Calculated properties

Compound	Space group	Functional	Result
NaCaP	P4/nmm, no. 129	HSE	computed energy gap 2.1 eV
KCuAu₂S₂	P2₁/m, no. 11	r²SCAN	low-frequency dielectric constant 10